Computed values

compound  system  theory  remark  longitudinal acoustic velocity along c (open circuit) [km/s]
w-Al$_{0.83}$Sc$_{0.17}$N:Gd with Gd at 16.7% of cation sites  stress-free, one quasi-random Al32Sc8Gd8N48 cell  DFT-LDA  -  7.54
wurtzite GaN co-doped with Ca (16.7% of cation sites) and Si (16.7% of cation sites)  (0001) film at -2% biaxial strain, one quasi-random Ga32Ca8Si8N48 cell  r2SCAN meta-GGA  not checked against measurements  7.72
w-AlN:La with La at 33.3% of cation sites  (0001) film at +3% biaxial strain, one quasi-random Al32La16N48 cell  DFT-LDA  not checked against measurements  6.94
w-AlN:Sb with Sb at 4.17% of cation sites  stress-free, one quasi-random Al46Sb2N48 cell  r2SCAN meta-GGA  -  10.35
wurtzite GaN with Sc on 50% of the cation sites  (0001) film at -3% biaxial strain, one quasi-random Ga24Sc24N48 cell  r2SCAN meta-GGA  not checked against measurements  7.29
wurtzite AlN co-doped with Mg (16.7% of cation sites) and Ge (16.7% of cation sites)  stress-free, one quasi-random Al32Mg8Ge8N48 cell  HSE06 hybrid DFT  -  9.92
wurtzite AlN co-doped with Mg (25% of cation sites) and Ti (25% of cation sites)  stress-free, one quasi-random Al24Mg12Ti12N48 cell  r²SCAN+rVV10  -  8.63
w-ZnO:Ca with Ca at 8.33% of cation sites  (0001) film at +3% biaxial strain, one quasi-random Zn44Ca4O48 cell  GGA-PBEsol  not checked against measurements  5.67
wurtzite AlN with Zn on 6.25% of the cation sites and Mo on 2.08% of the cation sites  stress-free, one quasi-random Al44Zn3MoN48 cell  HSE06 hybrid DFT  -  10.27
wurtzite GaN co-doped with Be (12.5% of cation sites) and Sn (12.5% of cation sites)  stress-free, one quasi-random Ga36Be6Sn6N48 cell  r2SCAN meta-GGA  not checked against measurements  7.80
hexagonal wurtzite Al$_{0.67}$Sc$_{0.33}$N with a cation-site Zn fraction of 8.33% and an anion-site O fraction of 8.33%  stress-free, one quasi-random Al28Sc16Zn4N44O4 cell  DFT-LDA  -  8.06
wurtzite GaN co-doped with Mg (25% of cation sites) and Ge (25% of cation sites)  stress-free, one quasi-random Ga24Mg12Ge12N48 cell  HSE06 hybrid DFT  not checked against measurements  8.07